AuAg8 in No. 139, +1.5% biaxial strain in the (001) plane by GFN1-xTB (tight binding) => E_strained − E_unstrained 1.321 meV per atom, average in-plane stress (tensile positive) 0.822 GPa
YNiSb in No. 216, -0.8% biaxial strain in the (001) plane by PET-MAD-S 1.6 (machine-learned potential) => E_strained − E_unstrained 1.769 meV per atom, average in-plane stress (tensile positive) -1.738 GPa
C3Si in Pmma, +1.5% biaxial strain in the (001) plane by DFT-PBEsol => E_strained − E_unstrained 6.601 meV per atom, average in-plane stress (tensile positive) 8.760 GPa
post-perovskite MgGeO3 in Cmcm, +1% biaxial strain in the (001) plane by DFT-r2SCAN => E_strained − E_unstrained 2.192 meV per atom, average in-plane stress (tensile positive) 4.302 GPa
Ni2CoCuIn2 in No. 156, +3% biaxial strain in the (0001) plane, other dimensions held by SevenNet-l3i5 (machine-learned potential) => E_strained − E_unstrained 23.31 meV per atom, average in-plane stress (tensile positive) 8.183 GPa
NbCo2 in No. 194, -1.5% uniaxial strain along [0001] by DFT-HSE06 (remark: doubtful) => E_strained − E_unstrained 2.116 meV per atom, uniaxial stress σ (positive in tension) -3.085 GPa
Sn3Ge2Si7 in No. 156, +2% biaxial strain in the (11-20) plane, other dimensions held by GFN1-xTB (tight binding) => E_strained − E_unstrained 9.518 meV per atom, average in-plane stress (tensile positive) 2.944 GPa
CdSn5O6, free-standing 2D crystal, +0.8% biaxial strain in its plane by SevenNet-0 (machine-learned potential) => E_strained − E_unstrained 0.906 meV per atom, average in-plane stress (tensile positive) 0.461 N/m
wurtzite CdS in No. 186, +3% shear strain between [0001] and [11-20] by DFT-PBEsol => E_strained − E_unstrained 1.048 meV per atom, τ 0.449 GPa
LiCo2IO6 in No. 146, +1.5% biaxial strain in the (10-10) plane, other dimensions held by DFT-HSE06 (remark: doubtful: two programs disagree under PBEsol) => E_strained − E_unstrained 4.147 meV per atom
V3PdCu in No. 107, -1.5% biaxial strain in the (001) plane by PET-OMat-S (machine-learned potential) => E_strained − E_unstrained 3.848 meV per atom, average in-plane stress (tensile positive) -3.002 GPa
cubic KMnCl3, -3% biaxial strain in the (111) plane, other dimensions held by DFT-PBEsol (remark: doubtful: two programs disagree under PBEsol) => E_strained − E_unstrained 15.28 meV per atom
Ni6AlTe2 in I4mm, +3% uniaxial strain along [001], other dimensions held by PET-OMat-S (machine-learned potential) => E_strained − E_unstrained 5.877 meV per atom, uniaxial stress σ (positive in tension) 4.196 GPa
Sn2Si5C in No. 82, +3.6% biaxial strain in the (001) plane by MACE-MPA-0 (machine-learned potential) => E_strained − E_unstrained 9.836 meV per atom, average in-plane stress (tensile positive) 2.186 GPa
alpha-Y2Si2O7 in No. 2, +0.5% uniaxial strain along [001] by DFT-r2SCAN => E_strained − E_unstrained 0.148 meV per atom, uniaxial stress σ (positive in tension) 0.789 GPa
RbKH2S2O6 in No. 1, +1.5% uniaxial strain along [001] by DFT-PBEsol => E_strained − E_unstrained 0.124 meV per atom, uniaxial stress σ (positive in tension) 0.361 GPa
21H-SiC, -1.5% biaxial strain in the (0001) plane by DFT-r2SCAN => E_strained − E_unstrained 9.373 meV per atom, average in-plane stress (tensile positive) -9.972 GPa
InCrO2 in No. 12, +0.75% biaxial strain in the (010) plane by PET-OMat-S (machine-learned potential) => E_strained − E_unstrained 1.441 meV per atom, average in-plane stress (tensile positive) 2.185 GPa
trirutile-type MgTa2O6, -4.5% biaxial strain in the (001) plane by MACE-MPA-0 (machine-learned potential) => E_strained − E_unstrained 51.74 meV per atom, average in-plane stress (tensile positive) -16.39 GPa
ZrCo5 in No. 216, -3.6% uniaxial strain along [111] by SevenNet-l3i5 (machine-learned potential) => E_strained − E_unstrained 10.03 meV per atom, uniaxial stress σ (positive in tension) -7.246 GPa
CdHg2S2Se in No. 160, -2.25% biaxial strain in the (0001) plane by GAM => E_strained − E_unstrained 8.039 meV per atom, average in-plane stress (tensile positive) -1.807 GPa
PbMgSn3Se2Te3 in Amm2, -1% biaxial strain in the (001) plane by PET-OMat-S (machine-learned potential) => E_strained − E_unstrained 2.029 meV per atom, average in-plane stress (tensile positive) -1.093 GPa
ordered Mg0.25Zn0.75O in No. 6, +1.5% uniaxial strain along [001] by PET-OMat-S (machine-learned potential) => E_strained − E_unstrained 1.064 meV per atom, uniaxial stress σ (positive in tension) 1.868 GPa
ordered Sn0.5625Si0.4375 in No. 156, +1.5% biaxial strain in the (0001) plane, other dimensions held by GFN1-xTB (tight binding) => E_strained − E_unstrained 3.650 meV per atom, average in-plane stress (tensile positive) 1.545 GPa